According to PW6B95-D3(BJ)//ωB97X-D3(BJ), the gas-phase silylation SiF4 + Si2H6 → SiH3SiF3 + SiH3F (remark: not checked against measurements) has a reaction enthalpy at 298 K of 27.4 kJ/mol.